{"compound": "freestanding (112)-oriented tetragonal HfO2 (P42/nmc) thin film with a thickness of 8 cation layers", "system": "planes indexed using lattice constants 3.6, 3.6, 5.2 Å, after adsorption of 3 HCl on each face of the 36 Å² cell", "method": "PBEsol on r²SCAN+rVV10 geometries", "remark": "not checked against measurements; it may have no barrier to the lower form; sensitive to the arrangement of H; only metastable", "absolute difference in E_vac between the top and bottom surfaces [eV]": 0.16}
{"compound": "Pbcn GeO2 (001) slab model (α-PbO2 prototype, 6 cation layers, no substrate)", "system": "indices based on a 4.3 × 5.3 × 4.8 Å unit cell, 2×1 supercell, coverage of 2 HF per 46 Å² on each side", "method": "r²SCAN on r²SCAN+rVV10 geometries", "remark": "not checked against measurements; sensitive to the arrangement of H", "absolute difference in E_vac between the top and bottom surfaces [eV]": 0.00}
{"compound": "free-standing β-Ga2O3 (001) slab (C2/m phase) with 3 cation layers", "system": "orientation given in the axes of a 12.2 × 3.0 × 5.8 Å cell, both faces clean", "method": "PBEsol on r²SCAN+rVV10 geometries", "remark": "not checked against measurements; it may have no barrier to the lower form; only metastable", "absolute difference in E_vac between the top and bottom surfaces [eV]": 0.35}
{"compound": "free-standing ZrO2 slab (parent phase: polar orthorhombic Pca21, orientation: (100), cation layers: 6)", "system": "polar along c, 1 × (2 N in place of 3 O) on each face of the 26 Å² cell", "method": "r²SCAN+rVV10", "remark": "not checked against measurements", "absolute difference in E_vac between the top and bottom surfaces [eV]": 0.00}
{"compound": "freestanding (112)-oriented tetragonal Hf0.5Zr0.5O2 (P42/nmc) thin film with a thickness of 8 cation layers", "system": "top and bottom each with 1 NH instead of O per 37 Å² cell, alternating atomic layers of Hf and Zr, (hkl) in the 3.6 × 3.6 × 5.2 Å setting", "method": "LDA on r²SCAN+rVV10 geometries", "remark": "not checked against measurements; it may have no barrier to the lower form; sensitive to the arrangement of H; only metastable", "absolute difference in E_vac between the top and bottom surfaces [eV]": 0.00}
{"compound": "P-3m1 hexagonal La2O3 (10-11) film, free-standing, 6 cation layers", "system": "indices based on a 3.9 × 3.9 × 6.1 Å unit cell, 2×1 supercell, coverage of 5 H2O per 55 Å² on each side", "method": "LDA on r²SCAN+rVV10 geometries", "remark": "not checked against measurements; sensitive to the arrangement of H", "absolute difference in E_vac between the top and bottom surfaces [eV]": 0.01}
{"compound": "a free-standing (001) film of 4 cation layers cut from θ (C2/m) Al2O3", "system": "indexed on a 11.8 × 2.9 × 5.6 Å cell, bare", "method": "LDA on r²SCAN+rVV10 geometries", "remark": "not checked against measurements; it may have no barrier to the lower form; only metastable", "absolute difference in E_vac between the top and bottom surfaces [eV]": 2.23}
{"compound": "substrate-free cubic CeO2 film (Fm-3m fluorite phase, (110) orientation, 8 cation layers)", "system": "double-sided HCl adsorption, 2 per side per 42 Å² cell", "method": "r²SCAN on r²SCAN+rVV10 geometries", "remark": "not checked against measurements; sensitive to the arrangement of H", "absolute difference in E_vac between the top and bottom surfaces [eV]": 0.19}